DFT results

We ran rev-vdW-DF2 on Al(CH₃)₃ adsorbed on the Pt(111) surface (remark: a bond is so stretched that an adsorbate may be little more than its pieces) and found that its shortest bond from adsorbate Al to surface Pt is 2.38 Å, its shortest bond from adsorbate C to surface Pt is 2.12 Å and its Al-C bond length within the adsorbate is 1.95 Å.